Simulation summary

m-hafnium oxide, Si incorporated on the Hf sublattice neighboring Sr incorporated on the Hf sublattice (SiHf–SrHf), charge -2, C1 symmetry / DFT (r2SCAN) / average distance between the defect Si atom and 3 neighboring O atoms 1.647 Å / total spin magnetic moment 0 μ_B